Simulation summary

With r2SCAN, we obtain for Al1 Nb1 Pt2 (P4/mmm, tetragonal) a density of 13.91 g/cm3, a mean NN distance of 2.674 Å, a lattice parameter a of 2.874 Å, a cell length c of 7.373 Å and an average of the 12 shortest interatomic distances from the Al site of 2.696 Å.
Calculations on Ge3SSe2 (C2/c) with PBEsol yield a G_VRH of 49.04 GPa, a polycrystalline Young's modulus (Hill) of 118.5 GPa, a Poisson's ratio νH in the Hill approximation of 0.208, a polycrystalline longitudinal elastic wave velocity vl of 4.938 km/s, a transverse acoustic velocity vT in polycrystalline form of 2.997 km/s and a Debye temperature derived from elastic moduli of 359.2 K.
With optB88-vdW, we obtain for Hf1 Pt1 S4 (P-3m1, trigonal) (ε_biax = +2% in the (0001) plane, all other strains zero) a lowest optical phonon frequency at Γ (imaginary shown as negative) of 27.51 1/cm.
With optB88-vdW, we obtain for ordered Ba2In0.5Ga2.5Si (Imm2, orthorhombic) a DOS within ~0.4 eV of EF of 0.517 states/eV per atom.
Calculations on SrInAgSe3 (Cmcm) with PBEsol yield a lowest optical phonon frequency at Γ (imaginary shown as negative) of 11.28 1/cm.
Calculations on Al1 Ga2 Ti1 (I-4m2, tetragonal) with SevenNet-l3i5 (machine-learned potential) yield an elastic stiffness c44 of 39.56 GPa, a Poisson's ratio νH in the Hill approximation of 0.350, a polycrystalline longitudinal elastic wave velocity vl of 5.326 km/s, a transverse acoustic velocity vT in polycrystalline form of 2.555 km/s and a Debye temperature derived from elastic moduli of 339.7 K.
With LDA, we obtain for ordered Cs0.5Rb0.5Na2CuS2 (Cmmm, orthorhombic) a cell volume per atom of 25.6 A^3/atom.
Calculations on Bi1 N1 Y2 (P4/nmm, tetragonal) ((110) plane strained biaxially by +2%) with HSE06 yield a cell volume per atom of 24.1 A^3/atom.
With LDA, we obtain for HgAs2 (P-3m1) a G_VRH of 19.66 GPa, a polycrystalline Young's modulus (Hill) of 52.25 GPa, an elastic stiffness c11 of 102.8 GPa, an elastic stiffness c12 of 27.42 GPa, an elastic stiffness c13 of 39.79 GPa and an elastic stiffness c33 of 54.35 GPa.
Calculations on Pd1 Ta2 (P4/nmm, tetragonal) with HSE06 yield a lowest optical phonon frequency at Γ (imaginary shown as negative) of 82.75 1/cm.
Calculations on Nb1 Si8 W3 (P4/mmm, tetragonal) with PET-OMAD-S (machine-learned potential) yield a ΔHf of -0.48 eV/atom.
With PBEsol+SOC, we obtain for Fe3GaSn2 (P6/mmm) a maximum local spin moment of 1.972 μ_B and a maximum on-site orbital magnetic moment (absolute value) of 0.069 μ_B.
With optB88-vdW, we obtain for Ti2TaVC4 (P2/m) a DOS within ~0.2 eV of EF of 0.394 states/eV per atom.
With HSE06, we obtain for Cs1 Hg2 In1 Se4 (I222, orthorhombic) a ΔHf of -0.69 eV/atom.
Calculations on ordered TaAs0.4P0.6 (P-6m2, hexagonal) with PET-OMat-S (machine-learned potential) yield a lowest optical phonon frequency at Γ (imaginary shown as negative) of 76.80 1/cm.
With SevenNet-0+D3(BJ) (machine-learned potential), we obtain for scheelite-type scandium vanadate ((001) plane strained biaxially by -0.75%) a strain energy per atom of 1.178 meV/atom and an average in-plane normal stress (+ tensile, − compressive) of -2.389 GPa.